Simulation summary

[HSE06 hybrid DFT] BaSnBi2 (space group Cmcm), (010) face, film thickness 12.3 Å (remark: doubtful): vacuum work function = 2.92 eV
[vdW-DF2] Nb5Ru6Pd (space group Immm): electronic DOS in a window of about ±0.4 eV centered on the Fermi energy = 0.816 states/eV per atom